Relaxed structures from a DFT study of these cases:
- an N vacancy with added 2 H near the interface of Al2O3 on GaN(0001)
- an N vacancy near the interface of Al2O3 on GaN(0001)

They can include metastable forms and reference structures, such as a clean host or a free molecule. Learned potentials proposed many of the starting structures, and made any amorphous part.

A periodic cell (Al52Ga75H6N74O79, charge +3), relaxed in r2SCAN:
286
Lattice="11.4785 0 0 -0.4415 11.47 0 -0.3313 -0.3754 23.6772" pbc="T T T"
N 7.869 5.5 0.041
N 0.8 10.091 0.044
N 8.751 2.46 0.119
N 2.535 4.013 0.073
N 10.963 4.787 0.135
N 6.546 0.177 0.229
N 0.343 1.693 0.192
N 4.75 6.27 0.175
N 6.966 8.556 0.15
N 3.906 9.366 0.191
N 1.688 7.067 0.266
N 10.051 7.837 0.304
N 9.161 10.893 0.289
Ga 5.169 1.487 0.666
Ga 2.163 2.202 0.693
Ga 7.367 3.742 0.677
Ga 4.32 4.472 0.747
Ga 2.551 10.636 0.736
Ga 10.483 3.01 0.773
Ga 1.233 5.248 0.803
Ga 9.581 6.007 0.803
Ga 6.563 6.754 0.768
Ga 3.484 7.578 0.824
Ga 0.347 8.363 0.84
Ga 5.675 9.834 0.816
Ga 10.971 11.344 0.795
Ga 8.306 0.736 0.851
Ga 8.686 9.091 0.884
N 5.193 1.453 2.66
N 2.117 2.212 2.669
N 10.509 2.982 2.728
N 7.405 3.74 2.68
N 4.316 4.497 2.713
N 6.541 6.797 2.734
N 2.547 10.636 2.705
N 10.957 11.388 2.742
N 8.295 0.702 2.782
N 1.234 5.274 2.758
N 9.617 6.025 2.757
N 3.443 7.572 2.772
N 0.36 8.34 2.786
N 8.726 9.103 2.81
N 5.658 9.866 2.758
Ga 3.441 0.95 3.327
Ga 5.651 3.223 3.322
Ga 2.56 3.98 3.341
Ga 4.778 6.278 3.339
Ga 3.88 9.377 3.349
Ga 6.515 0.196 3.355
Ga 0.359 1.709 3.351
Ga 8.732 2.494 3.364
Ga 10.94 4.758 3.374
Ga 7.848 5.509 3.358
Ga 1.679 7.054 3.389
Ga 10.054 7.813 3.375
Ga 6.962 8.58 3.398
Ga 0.802 10.133 3.384
Ga 9.184 10.894 3.393
N 6.526 0.197 5.313
N 3.432 0.95 5.297
N 0.351 1.71 5.322
N 8.745 2.483 5.331
N 5.653 3.237 5.293
N 2.555 3.987 5.316
N 10.935 4.763 5.346
N 7.862 5.532 5.323
N 4.781 6.295 5.308
N 10.054 7.821 5.338
N 3.88 9.381 5.315
N 0.79 10.132 5.34
N 1.671 7.055 5.388
N 6.973 8.602 5.354
N 9.189 10.891 5.353
Ga 8.293 0.696 5.948
Ga 5.195 1.461 5.929
Ga 7.414 3.752 5.942
Ga 4.33 4.507 5.908
Ga 1.222 5.232 5.92
Ga 6.549 6.81 5.943
Ga 3.483 7.592 5.88
Ga 0.316 8.364 5.922
Ga 5.65 9.891 5.944
Ga 11.39 -0.064 5.98
Ga 2.112 2.205 5.955
Ga 10.507 2.974 5.968
Ga 9.615 6.045 5.971
Ga 8.746 9.107 5.976
Ga 2.553 10.648 5.95
N 8.297 0.688 7.913
N 5.179 1.467 7.885
N 2.101 2.22 7.932
N 10.522 2.98 7.949
N 7.421 3.765 7.903
N 4.322 4.529 7.868
N 9.621 6.061 7.947
N 6.551 6.835 7.904
N 3.463 7.596 7.887
N 0.337 8.34 7.928
N 8.777 9.1 7.947
N 5.641 9.9 7.905
N 2.538 10.644 7.912
N -0.07 -0.083 7.953
N 1.216 5.254 7.97
Ga 1.685 7.067 8.129
Ga 6.516 0.225 8.539
Ga 8.734 2.47 8.524
Ga 5.647 3.243 8.485
Ga 2.596 3.982 8.52
Ga 4.791 6.304 8.464
Ga 6.982 8.639 8.513
Ga 3.876 9.401 8.506
Ga 3.432 0.95 8.555
Ga 0.35 1.69 8.597
Ga 10.886 4.768 8.575
Ga 7.851 5.548 8.555
Ga 10.079 7.821 8.636
Ga 0.803 10.101 8.588
Ga 9.189 10.898 8.563
N 5.631 3.268 10.42
N 4.79 6.331 10.406
N 6.481 0.283 10.495
N 3.395 0.954 10.518
N 8.738 2.489 10.466
N 2.599 4.024 10.505
N 7.833 5.561 10.531
N 6.965 8.693 10.462
N 3.84 9.41 10.459
N 0.818 10.04 10.55
N 9.201 10.91 10.525
N 0.342 1.673 10.613
N 10.887 4.801 10.594
N 10.103 7.819 10.62
H 1.826 6.822 10.786
Ga 1.211 5.237 10.939
Ga 7.389 3.742 11.047
Ga 10.457 2.945 11.138
Ga 4.398 4.561 11.05
Ga 6.548 6.889 11.079
Ga 3.702 7.677 11.125
Ga 8.718 9.156 11.128
Ga 5.642 9.982 11.085
Ga -0.089 -0.139 11.223
Ga 8.27 0.713 11.17
Ga 5.139 1.539 11.163
Ga 2.121 2.23 11.175
Ga 2.535 10.655 11.19
Ga 9.535 6.073 11.322
Ga 0.054 8.647 11.654
H 8.307 0.632 12.701
O 4.72 1.914 12.945
O 7.263 3.342 12.855
O 4.758 4.76 12.906
O 1.241 5.026 12.874
O 6.554 7.399 12.851
O 3.913 7.573 12.906
O 5.304 10.062 12.892
O 1.831 2.509 13.009
H 2.162 4.753 13.017
O 9.065 8.929 12.952
O -0.223 10.413 12.958
O 10.341 2.951 13.058
O 2.519 10.815 13.062
O 8.997 6.119 13.159
O 0.242 7.748 13.299
Al 8.112 7.653 13.696
Al 5.579 3.261 13.761
Al 8.65 2.874 13.89
Al 0.414 3.449 13.854
Al 4.183 6.118 13.885
Al 5.325 8.482 13.86
Al 4.103 10.96 13.978
Al 10.51 9.126 14.229
Al 0.857 6.391 14.288
Al 1.114 11.075 14.274
Al 2.87 2.334 14.478
O 8.606 1.296 14.736
O -0.322 5.03 14.717
O 2.6 6.087 14.672
Al 9.32 5.695 14.929
O 6.975 8.646 14.871
O 5.503 0.509 15.043
O 0.349 0.781 14.953
O 4.131 3.513 15
O 4.24 9.463 14.997
O 5.12 6.91 15.092
O 9.656 7.608 15.119
O 3.032 0.671 15.171
O 6.656 2.963 15.216
O 8.932 3.991 15.174
Al 10.113 0.517 15.332
O 1.389 3.075 15.339
O 0.674 9.625 15.252
O 9.432 10.247 15.261
Al 7.004 1.167 15.625
O 7.548 5.951 15.691
Al 7.945 9.658 15.991
Al 6.526 7.336 16.178
Al 7.439 4.207 16.301
O 0.8 6.53 16.266
Al 2.562 6.503 16.407
Al -0.1 5.021 16.547
Al 4.491 0.846 16.554
Al 0.649 1.962 16.621
O 7.222 11.1 16.582
Al 4.321 3.925 16.73
Al 4.083 9.179 16.696
O 10.348 1.507 16.757
O 2.6 8.208 16.829
O 9.833 5.804 16.919
Al 0.998 9.112 16.902
Al 9.611 7.577 17.06
O 7.974 8.266 17.094
O 6.144 1.461 17.24
O 3.791 2.351 17.331
O 5.903 4.51 17.356
O 3.19 5.195 17.38
O 5.335 8.069 17.37
O 10.804 8.83 17.449
O 0.111 3.586 17.494
O 3.974 10.762 17.49
O 8.525 3.821 17.755
O 1.474 1.27 18.008
Al 9.556 2.438 18.011
Al 7.13 0.377 18.115
O 1.558 9.834 18.477
O 8.519 1.172 18.737
Al 9.075 5.327 18.708
O 9.671 7.167 18.974
Al 3.417 2.342 19.074
Al 5.067 7.676 19.09
Al 10.281 9.315 19.12
Al 1.538 -0.03 19.19
Al 5.903 4.648 19.197
O 1.614 6.629 19.316
O 8.681 10.107 19.328
O 5.903 10.792 19.277
O -0.626 11.01 19.311
Al 0.334 3.471 19.384
O 2.169 3.646 19.356
O 10.72 4.944 19.438
Al 2.908 5.324 19.356
O 4.632 5.999 19.381
O 3.73 8.8 19.421
Al 4.088 10.644 19.396
O 10.594 2.189 19.453
O 3.386 0.604 19.604
Al 1.924 8.43 19.648
Al 9.878 0.501 19.686
O 4.878 3.262 19.689
O 7.543 5.195 19.699
Al -0.231 6.653 19.835
O 6.504 8.086 19.94
Al 7.12 9.68 19.873
O 0.094 8.475 20.076
O 1.583 -0.296 21.133
O 0.541 3.624 21.303
O 3.024 5.17 21.28
O 3.962 10.61 21.327
O 9.338 0.631 21.409
O 6.748 2.072 21.355
O 3.416 2.298 21.521
O 5.804 4.786 21.537
O 2.026 8.613 21.465
Al 5.274 2.945 21.59
O 8.97 3.854 21.58
O 10.774 6.308 21.563
O 7.253 9.756 21.638
Al 3.157 0.458 21.681
Al 7.608 5.133 21.658
O 8.027 6.919 21.727
O 4.826 7.64 21.731
O 10.031 9.262 21.743
Al 0.474 9.588 21.777
Al 8.36 2.131 21.911
Al 2.24 3.656 21.859
Al 10.612 4.508 21.933
Al 6.635 8.067 21.892
Al 4.469 5.9 21.991
Al 3.651 8.99 22.013
Al 8.771 10.48 22.149
Al 9.629 7.527 22.158
H -0.015 1.297 22.847
H 6.257 -0.224 22.885
H 1.355 6.722 22.922
N 3.098 0.522 23.647
N 5.27 2.871 23.651

A periodic cell (Al52Ga75H6N74O79, net moment 1 μB), relaxed in r2SCAN:
286
Lattice="11.4785 0 0 -0.4415 11.47 0 -0.3313 -0.3754 23.6772" pbc="T T T"
N 7.867 5.491 0.029
N 0.797 10.087 0.026
N 8.745 2.454 0.103
N 2.529 4.001 0.072
N 10.957 4.781 0.124
N 6.97 8.551 0.14
N 6.546 0.174 0.221
N 0.341 1.686 0.18
N 4.756 6.261 0.156
N 1.69 7.059 0.238
N 3.914 9.364 0.184
N 10.05 7.829 0.279
N 9.159 10.887 0.275
Ga 5.165 1.482 0.671
Ga 2.162 2.191 0.696
Ga 7.36 3.733 0.672
Ga 4.318 4.463 0.738
Ga 2.55 10.627 0.732
Ga 8.305 0.731 0.845
Ga 10.478 3.002 0.766
Ga 1.231 5.239 0.792
Ga 9.578 6.001 0.795
Ga 6.563 6.748 0.761
Ga 3.489 7.57 0.804
Ga 0.347 8.355 0.818
Ga 5.681 9.829 0.815
Ga 10.97 11.337 0.788
Ga 8.69 9.082 0.875
N 5.19 1.443 2.659
N 2.114 2.201 2.663
N 10.503 2.968 2.714
N 7.398 3.727 2.67
N 4.312 4.485 2.695
N 1.231 5.26 2.73
N 9.612 6.012 2.739
N 6.541 6.787 2.715
N 3.447 7.564 2.738
N 5.662 9.86 2.747
N 2.545 10.629 2.69
N 10.955 11.378 2.728
N 8.292 0.694 2.77
N 0.356 8.332 2.751
N 8.726 9.092 2.795
Ga 3.435 0.94 3.338
Ga 5.643 3.216 3.333
Ga 2.556 3.974 3.347
Ga 4.775 6.265 3.332
Ga 3.879 9.368 3.341
Ga 6.513 0.188 3.364
Ga 0.357 1.699 3.355
Ga 8.728 2.484 3.371
Ga 10.942 4.747 3.371
Ga 7.842 5.497 3.358
Ga 1.678 7.044 3.366
Ga 10.057 7.8 3.37
Ga 6.96 8.568 3.397
Ga 0.801 10.118 3.379
Ga 9.182 10.884 3.39
N 6.522 0.188 5.312
N 3.425 0.944 5.298
N 0.35 1.695 5.313
N 8.738 2.469 5.327
N 5.64 3.226 5.295
N 2.546 3.981 5.302
N 10.937 4.744 5.32
N 7.848 5.512 5.309
N 4.777 6.276 5.276
N 1.672 7.043 5.309
N 10.053 7.799 5.314
N 6.966 8.586 5.339
N 3.881 9.38 5.281
N 0.79 10.114 5.316
N 9.185 10.879 5.337
Ga 5.188 1.45 5.95
Ga 4.312 4.505 5.929
Ga 1.222 5.252 5.943
Ga 6.532 6.794 5.95
Ga 3.467 7.579 5.865
Ga 0.336 8.327 5.924
Ga 11.393 -0.086 5.979
Ga 8.29 0.679 5.966
Ga 2.105 2.208 5.978
Ga 10.507 2.962 5.977
Ga 7.402 3.736 5.958
Ga 9.61 6.017 5.957
Ga 8.746 9.088 5.965
Ga 5.643 9.876 5.954
Ga 2.551 10.63 5.954
N 3.488 7.603 7.776
N -0.073 -0.105 7.931
N 8.292 0.663 7.92
N 5.171 1.457 7.899
N 2.092 2.218 7.944
N 10.512 2.947 7.936
N 7.398 3.735 7.911
N 4.296 4.528 7.881
N 1.201 5.26 7.909
N 9.6 6.006 7.907
N 6.539 6.816 7.898
N 0.327 8.319 7.86
N 8.769 9.082 7.913
N 5.65 9.895 7.903
N 2.542 10.631 7.902
Ga 1.713 7.073 8.367
Ga 8.729 2.448 8.543
Ga 5.61 3.243 8.516
Ga 4.753 6.329 8.485
Ga 6.985 8.62 8.521
Ga 3.88 9.365 8.519
Ga 6.506 0.215 8.573
Ga 3.416 0.935 8.574
Ga 0.339 1.657 8.617
Ga 2.542 4.014 8.564
Ga 10.901 4.743 8.589
Ga 7.833 5.527 8.559
Ga 10.07 7.773 8.56
Ga 0.798 10.065 8.575
Ga 9.198 10.868 8.573
H 2.169 7.503 9.871
N 4.718 6.384 10.421
N 6.473 0.29 10.536
N 3.368 0.949 10.533
N 8.701 2.432 10.48
N 5.572 3.277 10.451
N 2.507 4.084 10.534
N 7.769 5.531 10.526
N 10.105 7.712 10.517
N 7.014 8.672 10.459
N 3.917 9.45 10.461
N 0.836 9.902 10.529
N 9.226 10.862 10.523
N 0.325 1.58 10.608
N 10.793 4.67 10.56
Ga 7.358 3.71 11.043
Ga 10.445 2.866 11.138
Ga 4.318 4.61 11.07
Ga 1.065 5.356 11.103
Ga 6.484 6.886 11.077
Ga 0.577 7.911 11.052
Ga 8.832 9.073 11.085
Ga 5.674 9.95 11.077
Ga 8.285 0.654 11.184
Ga 5.089 1.55 11.199
Ga 2.075 2.249 11.151
Ga 3.481 7.711 11.162
Ga 2.533 10.606 11.179
Ga 9.509 5.993 11.254
Ga -0.478 11.166 11.272
H 8.343 0.578 12.718
O 6.622 7.379 12.848
O 7.289 3.336 12.871
O 4.803 4.82 12.9
O 1.053 4.854 12.921
O 9.136 8.933 12.931
O 5.366 9.986 12.898
O 4.641 2.044 12.997
O 1.823 2.288 13.008
O 3.932 7.526 12.951
O 10.369 2.901 13.09
O 9.082 6.125 13.147
O -0.209 10.647 13.092
O 2.571 10.799 13.082
O 0.39 7.829 13.635
Al 8.178 7.66 13.68
H 1.2 8.362 13.728
Al 0.524 3.352 13.783
Al 5.608 3.363 13.755
Al 5.349 8.374 13.835
Al 8.705 2.878 13.884
Al 4.069 6.06 13.951
Al 4.166 10.838 13.951
Al 0.868 6.139 14.085
Al 10.525 9.259 14.139
Al 1.143 11.217 14.289
Al 2.994 2.374 14.379
O 8.62 1.32 14.769
O 2.48 6.133 14.809
O -0.347 5.175 14.926
Al 9.329 5.711 14.94
O 6.984 8.616 14.871
O 5.513 0.474 14.987
O 4.143 3.661 14.991
O 4.273 9.397 14.999
O 0.367 0.855 15.084
O 5.117 6.845 15.095
O 9.603 7.63 15.131
O 3.043 0.744 15.197
O 6.628 2.972 15.236
O 8.937 3.995 15.182
O 9.431 10.268 15.249
O 1.454 3.102 15.32
O 0.75 9.754 15.293
Al 10.122 0.531 15.374
Al 6.995 1.169 15.594
O 7.533 5.929 15.679
Al 7.95 9.639 15.971
Al 6.517 7.311 16.155
Al 7.45 4.204 16.304
Al 4.476 0.835 16.493
Al 0.673 1.982 16.6
Al 2.43 6.481 16.552
O 7.226 11.086 16.565
Al 4.341 3.965 16.728
Al -0.186 5.062 16.703
Al 4.074 9.147 16.686
O 2.578 8.216 16.849
O 10.353 1.432 16.851
O 0.753 6.474 16.917
Al 0.994 9.149 16.917
O 9.706 5.831 17
Al 9.614 7.614 17.042
O 7.964 8.278 17.118
O 6.127 1.431 17.206
O 3.813 2.369 17.273
O 5.921 4.516 17.385
O 5.33 8.047 17.37
O 10.782 8.897 17.441
O 0.026 3.532 17.505
O 3.24 5.209 17.453
O 3.967 10.751 17.461
O 8.512 3.805 17.781
Al 9.568 2.443 18.027
Al 7.134 0.371 18.084
O 1.521 1.364 18.088
O 1.574 9.86 18.501
Al 9.053 5.352 18.71
O 8.494 1.179 18.753
Al 3.313 2.317 18.966
O 9.703 7.243 19.028
Al 5.076 7.671 19.084
Al 10.268 9.287 19.133
Al 1.531 -0.017 19.213
Al 5.892 4.632 19.211
O 8.681 10.122 19.349
O 5.9 10.793 19.255
O -0.627 11.008 19.318
Al 0.315 3.459 19.387
O 2.138 3.659 19.36
O 10.722 4.963 19.417
Al 2.934 5.308 19.387
O 4.654 6.007 19.447
O 3.751 8.809 19.427
Al 4.086 10.653 19.363
O 10.568 2.188 19.504
O 1.685 6.637 19.468
O 3.398 0.608 19.604
Al 9.862 0.489 19.675
O 4.808 3.264 19.672
O 7.536 5.205 19.71
Al 1.952 8.441 19.663
Al -0.185 6.664 19.818
O 6.511 8.09 19.939
Al 7.113 9.687 19.862
O 0.128 8.498 20.087
O 1.583 -0.276 21.141
O 6.736 2.08 21.334
O 0.534 3.621 21.308
O 3.045 5.129 21.305
O 3.98 10.622 21.323
O 9.324 0.625 21.407
O 5.81 4.762 21.526
O 2.048 8.651 21.478
O 3.41 2.283 21.556
Al 5.243 2.93 21.56
O 8.968 3.852 21.572
O 10.784 6.304 21.551
O 7.24 9.759 21.632
Al 3.169 0.458 21.678
Al 7.606 5.125 21.656
O 8.024 6.914 21.722
O 4.834 7.641 21.736
O 10.024 9.258 21.725
Al 0.48 9.593 21.762
Al 8.351 2.127 21.893
Al 2.235 3.635 21.863
Al 10.61 4.51 21.928
Al 6.638 8.067 21.884
Al 4.483 5.892 21.971
Al 3.673 9.004 22.012
Al 9.632 7.519 22.131
Al 8.765 10.475 22.137
H -0.012 1.291 22.836
H 6.25 -0.226 22.877
H 1.357 6.708 22.895
N 3.098 0.51 23.646
N 5.268 2.86 23.642

A periodic cell (Al52Ga75H6N74O79, net moment 1 μB), relaxed in r2SCAN:
286
Lattice="11.4785 0 0 -0.4415 11.47 0 -0.3313 -0.3754 23.6772" pbc="T T T"
N 7.849 5.487 0.026
N 0.79 10.081 0.031
N 8.732 2.445 0.105
N 2.523 4.005 0.054
N 10.944 4.777 0.102
N 6.952 8.547 0.144
N 6.529 0.163 0.224
N 0.328 1.678 0.178
N 4.738 6.258 0.158
N 1.673 7.056 0.245
N 3.892 9.355 0.175
N 10.032 7.827 0.3
N 9.145 10.882 0.286
Ga 5.148 1.476 0.664
Ga 2.149 2.194 0.683
Ga 7.347 3.729 0.668
Ga 4.304 4.462 0.74
Ga 2.537 10.621 0.739
Ga 10.469 3.001 0.757
Ga 1.214 5.234 0.784
Ga 9.566 5.992 0.793
Ga 6.545 6.741 0.766
Ga 3.469 7.565 0.813
Ga 0.333 8.35 0.833
Ga 5.655 9.818 0.82
Ga 10.96 11.329 0.796
Ga 8.288 0.722 0.85
Ga 8.67 9.077 0.889
N 5.17 1.435 2.654
N 2.099 2.192 2.654
N 10.489 2.957 2.706
N 7.38 3.721 2.665
N 4.297 4.483 2.698
N 1.213 5.251 2.727
N 9.593 6.005 2.741
N 6.515 6.779 2.723
N 3.424 7.554 2.747
N 2.527 10.613 2.701
N 10.944 11.362 2.736
N 8.274 0.681 2.774
N 0.34 8.321 2.763
N 8.708 9.081 2.808
N 5.634 9.845 2.756
Ga 3.415 0.927 3.336
Ga 5.624 3.209 3.328
Ga 2.539 3.964 3.342
Ga 6.491 0.175 3.362
Ga 0.343 1.686 3.351
Ga 8.711 2.477 3.36
Ga 10.921 4.737 3.367
Ga 7.823 5.491 3.358
Ga 4.748 6.264 3.354
Ga 1.659 7.033 3.383
Ga 10.045 7.791 3.387
Ga 6.941 8.558 3.405
Ga 3.854 9.347 3.37
Ga 0.784 10.098 3.405
Ga 9.169 10.873 3.395
N 6.498 0.17 5.311
N 3.401 0.92 5.297
N 0.333 1.674 5.31
N 8.716 2.459 5.314
N 5.62 3.218 5.289
N 2.532 3.963 5.294
N 10.906 4.729 5.312
N 7.822 5.507 5.309
N 4.74 6.28 5.307
N 1.647 7.022 5.324
N 10.047 7.791 5.336
N 6.95 8.574 5.346
N 3.847 9.344 5.319
N 0.769 10.081 5.347
N 9.174 10.865 5.341
Ga 8.277 0.667 5.945
Ga 5.162 1.44 5.935
Ga 7.384 3.727 5.948
Ga 4.292 4.496 5.932
Ga 1.198 5.23 5.938
Ga 2.087 2.193 5.97
Ga 10.488 2.943 5.961
Ga 9.587 6.01 5.959
Ga 6.505 6.785 5.959
Ga 3.407 7.552 5.952
Ga 0.332 8.29 5.997
Ga 8.732 9.075 5.975
Ga 5.615 9.854 5.954
Ga 2.525 10.613 5.979
Ga 10.939 11.364 5.995
N 8.287 0.654 7.892
N 5.145 1.449 7.88
N 2.078 2.195 7.936
N 10.488 2.912 7.92
N 7.383 3.729 7.901
N 4.285 4.523 7.886
N 1.162 5.186 7.866
N 9.57 6.006 7.909
N 6.511 6.81 7.909
N 3.396 7.566 7.899
N 0.335 8.26 7.949
N 8.751 9.075 7.925
N 5.615 9.872 7.899
N 2.509 10.613 7.931
N -0.52 11.341 7.954
Ga 6.501 0.207 8.504
Ga 8.708 2.437 8.526
Ga 5.599 3.232 8.498
Ga 2.53 3.988 8.542
Ga 10.859 4.711 8.536
Ga 4.733 6.321 8.521
Ga 6.965 8.613 8.519
Ga 3.843 9.349 8.539
Ga 3.393 0.922 8.574
Ga 0.332 1.644 8.616
Ga 7.81 5.52 8.563
Ga 1.651 6.955 8.623
Ga 10.049 7.768 8.603
Ga 0.774 10.023 8.629
Ga 9.182 10.863 8.575
N 6.506 0.311 10.434
N 5.579 3.266 10.435
N 3.353 0.963 10.533
N 8.716 2.461 10.46
N 2.516 4.103 10.528
N 10.81 4.719 10.522
N 7.766 5.527 10.532
N 4.77 6.38 10.467
N 6.971 8.695 10.461
N 3.886 9.457 10.481
N 9.212 10.89 10.527
N 0.334 1.617 10.621
N 9.992 7.749 10.559
N 0.791 9.917 10.601
Ga 1.089 5.575 10.726
Ga 7.357 3.71 11.046
Ga 4.341 4.598 11.042
Ga 5.656 10.013 10.997
Ga 5.128 1.508 11.113
Ga 10.46 2.918 11.107
Ga 6.528 6.903 11.11
Ga 8.756 9.126 11.119
Ga 8.281 0.69 11.161
Ga 2.078 2.292 11.17
Ga 3.603 7.725 11.238
Ga 2.502 10.623 11.201
Ga 9.501 5.995 11.261
Ga -0.503 11.233 11.291
Ga 0.308 8.086 11.363
H 2.102 7.606 11.73
H 8.315 0.634 12.695
H 2.063 4.858 12.784
O 1.123 5.085 12.79
O 5.446 10.266 12.826
O 7.291 3.302 12.864
O 4.844 4.733 12.91
O 6.703 7.452 12.883
O 4.88 1.711 12.962
O 1.844 2.558 13.042
O 4.266 7.65 12.997
O 9.102 9.009 12.963
O 10.366 2.974 13.057
O 9.055 6.095 13.142
O -0.236 10.753 13.115
O 2.566 10.88 13.073
O 0.172 7.858 13.352
Al 5.606 3.195 13.746
Al 8.259 7.66 13.705
Al 5.493 8.729 13.732
Al 0.427 3.585 13.794
Al 8.705 2.872 13.877
Al 4.307 6.137 13.875
Al 4.199 11.2 13.852
Al 10.61 9.26 14.089
Al 0.882 6.469 14.214
Al 1.171 11.162 14.312
O 2.63 6.129 14.463
Al 2.782 2.422 14.566
O -0.302 5.109 14.724
O 8.668 1.312 14.771
Al 9.37 5.685 14.919
O 6.936 8.613 14.927
O 4.376 9.573 14.921
O 4.146 3.488 14.978
O 5.572 0.542 15.101
O 9.583 7.582 15.116
O 0.45 0.825 15.19
O 3.077 0.765 15.184
O 6.664 2.972 15.239
O 8.941 3.998 15.172
O 0.745 9.676 15.245
O 9.469 10.252 15.288
Al 10.179 0.524 15.385
O 1.335 3.197 15.362
O 4.895 6.568 15.484
Al 7.069 1.197 15.66
O 7.554 5.949 15.746
Al 7.971 9.643 15.999
O 0.985 6.599 16.201
Al 2.873 6.554 16.197
Al 6.475 7.297 16.204
Al 7.453 4.216 16.303
Al 4.534 0.9 16.542
Al 0.063 5.096 16.523
Al 4.16 9.278 16.604
O 7.262 11.098 16.608
Al 0.64 2.026 16.668
Al 4.361 3.977 16.692
O 10.337 1.546 16.822
O 2.732 8.246 16.751
Al 1.061 8.995 16.825
O 9.947 5.811 16.941
Al 9.614 7.565 17.008
O 7.997 8.277 17.129
O 6.194 1.491 17.279
O 3.82 2.396 17.303
O 3.182 5.205 17.335
O 5.93 4.49 17.39
O 5.383 8.188 17.381
O 10.854 8.766 17.416
O 0.155 3.662 17.53
O 4.003 10.813 17.486
O 8.541 3.85 17.764
Al 7.143 0.365 18.13
O 1.524 1.391 18.105
Al 9.52 2.452 18.056
O 1.566 9.811 18.429
Al 9.094 5.348 18.705
O 8.51 1.173 18.787
Al 3.341 2.336 19.008
O 9.672 7.171 18.991
Al 10.308 9.313 19.05
Al 5.06 7.703 19.06
Al 1.561 -0.042 19.156
Al 5.89 4.639 19.21
O -0.611 11.024 19.223
Al 2.899 5.35 19.283
O 4.625 6.021 19.345
O 1.594 6.647 19.314
O 8.713 10.1 19.34
O 5.922 10.771 19.285
Al 0.336 3.484 19.386
O 2.167 3.685 19.367
O 3.729 8.814 19.446
Al 4.102 10.649 19.384
O 10.589 2.202 19.472
O 10.693 4.938 19.523
O 3.396 0.597 19.598
Al 1.92 8.443 19.631
Al 9.899 0.495 19.683
O 4.837 3.255 19.687
O 7.543 5.194 19.702
Al -0.237 6.67 19.843
O 6.498 8.069 19.94
Al 7.146 9.648 19.852
O 0.088 8.505 20.073
O 1.571 -0.309 21.105
O 6.735 2.067 21.34
O 0.54 3.61 21.305
O 3.015 5.186 21.263
O 3.962 10.615 21.33
O 9.349 0.622 21.408
O 3.397 2.286 21.529
O 5.79 4.782 21.507
O 2.019 8.611 21.455
Al 5.247 2.929 21.557
O 8.954 3.842 21.574
Al 7.597 5.125 21.643
O 10.787 6.333 21.579
O 7.259 9.74 21.622
Al 3.145 0.452 21.669
O 8.021 6.913 21.725
O 4.822 7.636 21.731
Al 2.241 3.664 21.835
O 10.028 9.26 21.759
Al 0.464 9.576 21.765
Al 8.348 2.121 21.899
Al 10.603 4.513 21.887
Al 6.626 8.059 21.887
Al 4.457 5.897 21.978
Al 3.645 8.988 21.997
Al 8.767 10.472 22.148
Al 9.618 7.529 22.159
H -0.028 1.28 22.834
H 6.234 -0.24 22.88
H 1.339 6.713 22.902
N 3.08 0.506 23.637
N 5.253 2.858 23.634
